Computed values

Task: estimate the r²SCAN+rVV10 on r²SCAN geometries result for Sn interstitial in a-Si3N4 (lowest-energy site per supercell, averaged over supercells) (remark: not checked against measurements; a learned potential made the glass; the guest binds to a flaw of the glass in some cells; charge or spin leaves the guest in some cells; an electronic state is unsure; a charge between them is left out, as it didn't stay on the guest; inside a band).
Answer: transition level above valence band (+4/+2) -0.46 eV

Task: estimate the DFT (r2SCAN) result for a Ti substitutional in cubic diamond (C) (lowest formation energy configuration for each q) (remark: one charge would lose its carrier to a band).
Answer: transition level above valence band (+1/0) -0.29 eV, pressure coefficient of the transition level's height above the valence band (+1/0) 0 meV/GPa and pressure coefficient of the transition level's depth below the conduction band (+1/0) 6 meV/GPa

Task: estimate the hybrid DFT (HSE06) result for the vacancy-B pair (v_Mg–B_Mg) in MgO (lowest formation energy configuration for each q) (remark: not checked against measurements).
Answer: transition level above valence band (0/-1) 0.65 eV, pressure coefficient of the transition level's height above the valence band (0/-1) 3 meV/GPa and pressure coefficient of the transition level's depth below the conduction band (0/-1) 61 meV/GPa

Task: estimate the DD-r²SCAN result for a Mn-for-Sn substitution in rutile SnO2 (lowest formation energy configuration for each q) (remark: not checked against measurements).
Answer: transition level above valence band (0/-1) 2.90 eV, pressure coefficient of the transition level's height above the valence band (0/-1) 36 meV/GPa and pressure coefficient of the transition level's depth below the conduction band (0/-1) 17 meV/GPa

Q: What does PBEsol on r²SCAN geometries give for an extra Cu atom in amorphous SiO2 with one OH group to six Si (mean over cells' lowest sites) (remark: not checked against measurements; the glass is a bond-switching model)?
A: The transition level above valence band (+2/+1) is 0.08 eV and the transition level above valence band (+1/-1) is 3.67 eV.

Task: estimate the hybrid DFT (HSE06) result for the vacancy-vacancy pair (v_O–v_O) in beta-Ga2O3 (space group C2/m) (O sites with 3 Ga ligands, mean bond length 1.91 Å, and 3 Ga ligands, mean bond length 1.87 Å, net spin moment 1 μB when the charge is +3 and 0 μB when it is +2, metastable geometry at charge +3) (remark: one charge is never the lowest (negative U); the pair isn't bound at some charges).
Answer: transition level above valence band (+3/+2) 0.81 eV and transition level below conduction band (+3/+2) 3.40 eV

Q: What does DFT (r2SCAN) give for a Nb-for-Si substitution in β-Si3N4 (spin state with total moment 2 μB for defect charge -1 and 1 μB for defect charge -2) (remark: this method missed its lab check)?
A: The transition level above valence band (-1/-2) is 4.47 eV and the transition level below conduction band (-1/-2) is 0.51 eV.

Q: What does DD-r²SCAN give for Mn on Si's site in zinc-blende SiGe (space group F-43m) (an ordered alloy, in its lowest form at each charge) (remark: not checked against measurements)?
A: The transition level above valence band (0/-1) is 0.41 eV, the pressure coefficient of the transition level's height above the valence band (0/-1) is 4 meV/GPa and the pressure coefficient of the transition level's depth below the conduction band (0/-1) is -21 meV/GPa.